The (110) surface of TiNiCu (space group I4mm) (4.3 Å film) was studied in GGA-PBE, where its density of electronic states g(E) within roughly 0.2 eV on either side of the Fermi level equals 0.857 states/eV per atom.
HfZr2CN2 (space group P-3m1) was studied in PET-OMat-S (machine-learned potential), where its E_f equals -1.57 eV per atom.
Within WC, GeHfO4 (space group P63mc, No. 186) is found to have a computed minimum direct energy gap of 4.653 eV.
Within DFT-LDA, the neutral B vacancy (V_B) (site 2 of 2) in BN (boron nitride) (space group P-6m2, No. 187) (48-atom cell) is found to have a M_tot per cell of 3 μB and a largest local spin magnetic moment μ_spin of 0.672 μB.
ZnNiCo3La (space group P-6m2, No. 187) was studied in optB88-vdW, where its magnetization M equals 0.55 μ_B/atom.
As substituting for Te (site 2 of 3) in Mo2STe3 (space group P3m1) (1 in 12) was studied in SevenNet-0 (machine-learned potential) (remark: doubtful: it includes the strain energy of another functional's geometry), where its ΔE_sub equals 0.07 eV.
Within LAK, a neutral Cu interstitial in InGa2Al2N5 (space group R3m) (30-atom cell) is found to have a computed energy gap between occupied and unoccupied states of 0.000 eV.
the θ-tantalum mononitride(11-20) surface (7.3 Å film) was studied in GGA-PBEsol, where its average nearest-neighbor distance ⟨dNN⟩ equals 2.133 Å, its separation of the film's two opposite outermost atomic planes equals 5.669 Å and its min. internuclear distance equals 2.048 Å.
The (11-20) surface of Zn4S3Te (space group P3m1) (3.9 Å film) was studied in RPBE, where its E_vac − E_VBM equals 5.81 eV.
Within LAK, Al2Ti5C3 (space group R-3m, No. 166) is found to have a density of electronic states g(E) within roughly 0.4 eV on either side of the Fermi level of 0.311 states/eV per atom.
the ordered Mg0.5Zn0.5F2(100) surface (space group P-421m, No. 113) (9.5 Å film) was studied in SevenNet-l3i5 (machine-learned potential), where its surface energy equals 0.53 J m⁻².
Within PBE+D3(BJ), ordered InSbSe0.25S0.25Te2.5 (space group P1, No. 1) (remark: doubtful: the gap is so narrow that the bands may be crossed or inverted) is found to have a computed bandgap energy of 0.04 eV.
Within revPBE, the wolframite nickel(II) tungstate(001) surface (7.4 Å film) is found to have a magnetization M of 0.33 μ_B/atom.
Within GGA-PBEsol, the (001) surface of Nb2Mo3 (space group C2/m) (13.7 Å film) is found to have a surface energy of 3.17 J m⁻².
Within r²SCAN, neutral antisite Br on the Cl sublattice (Br_Cl) (site 2 of 2) in a sheet of ordered ZrNCl0.75Br0.25 (36-atom cell) (remark: doubtful) is found to have an E_vac − E_VBM of 6.81 eV.
the GeSi2N4(010) surface (space group P21/m, No. 11) (7.4 Å film) was studied in PBE0@PBE, where its E_vac − E_VBM equals 7.10 eV.